{"formula": "As1 B2 In1 P2", "sg": "P3m1", "case": "(11-20) surface plane, 5.2 Å thick", "xc": "r2SCAN meta-GGA", "surface energy per unit area [J/m2]": 0.60}
{"formula": "Au2 Hf1 Zn1", "sg": "Fm-3m", "case": "(110) surface plane, 9.2 Å thick", "xc": "r2SCAN meta-GGA", "surface energy per unit area [J/m2]": 1.40}
{"formula": "Mo1 P4 Ta2 W1", "sg": "P-6m2", "case": "(11-20) surface plane, 8.1 Å thick", "xc": "HSE06 hybrid DFT", "DOS near EF (about ±0.2 eV) [states/eV per atom]": 0.601}
{"formula": "Ge2 Ni3 Zr1", "sg": "P6_3/mmc", "case": "neutral nickel vacancy defect (Vac_Ni) (7-fold site), 36 atoms/cell", "xc": "r2SCAN meta-GGA", "DOS near EF (about ±0.4 eV) [states/eV per atom]": 0.606}
{"formula": "Rb3NiF7", "sg": "P4/mbm", "case": "neutral Rb interstitial, 44-atom cell", "xc": "r2SCAN meta-GGA", "total magnetic moment per cell [μB]": 1, "max. atomic spin moment ms [μB]": 0.420}
{"formula": "MgYNi2Si2", "sg": "P-3m1", "case": "(10-10) surface, 10.5 Å film", "xc": "HSE06 hybrid DFT", "DOS near EF (about ±0.2 eV) [states/eV per atom]": 0.491}
{"formula": "Ca3 Ga1 Mg2", "sg": "Cmmm", "xc": "PET-OMat-S (machine-learned potential)", "E_f [eV atom⁻¹]": -0.21}
{"formula": "LaCoBN", "sg": "P4/nmm", "case": "(100) surface, 5.5 Å film", "xc": "DFT (PBEsol)", "E_vac − EF [eV]": 3.23}
{"formula": "Al1 O6 Ru1 Sr1", "sg": "P312", "case": "(11-20) surface plane, 10.0 Å thick", "xc": "DFT (PBEsol)", "net magnetic moment μ [μB/atom]": 0.06}
{"formula": "B2 Co8 Ni1 Si4", "sg": "I-42m", "case": "neutral boron vacancy defect (Vac_B), 30-atom cell, chemical potentials of the pure elements", "xc": "SOGGA", "remark": "doubtful: it includes the strain energy of another functional's geometry", "energy of formation [eV]": 2.42}
{"formula": "As1 I6 K1 Na2", "sg": "R3", "case": "substitutional antimony on the arsenic site (Sb_As), substituted fraction x = 1/4", "xc": "LC-ωPBE", "calculated maximum bandgap in the neighbourhood of the Fermi energy [eV]": 7.662, "calculated occupied-unoccupied gap [eV]": 7.662}
{"formula": "Al1 B1 P2", "sg": "Pmn2_1", "case": "neutral phosphorus vacancy defect (Vac_P) (4-fold site), 32 atoms/cell", "xc": "DFT (PBEsol)", "total magnetic moment per cell [μB]": 0.926, "max. atomic spin moment ms [μB]": 0.207}
{"formula": "Al2 Ga1 O6 Sc1", "sg": "P-3m1", "case": "substitutional chlorine on the oxygen site (Cl_O) (next to 1 Al and 3 Ga), Cl doping level: 4.17%", "xc": "r2SCAN meta-GGA", "lattice constant a [Å]": 3.168, "lattice constant c [Å]": 11.97, "average nearest-neighbor distance at the 4-coordinate dopant site [Å]": 2.319, "volume change per atom [%]": 4.515}
{"formula": "Mg6ZnGa", "sg": "Fmmm", "case": "In substituting for Mg (next to 2 Ga, 8 Mg and 2 Zn), 1 in 24", "xc": "SG4", "remark": "doubtful: it includes the strain energy of another functional's geometry", "substitutional energy [eV]": -0.13}
{"formula": "Al2 Ga2 N3 P1", "sg": "R3m", "case": "neutral nitrogen vacancy defect (Vac_N) (site 3 of 3), 32 atoms/cell", "xc": "DFT-LDA", "DOS near EF (about ±0.4 eV) [states/eV per atom]": 0.168}
{"formula": "Rb1 S2 Sc1", "sg": "R-3m", "xc": "HISS", "calculated E_gap [eV]": 3.30}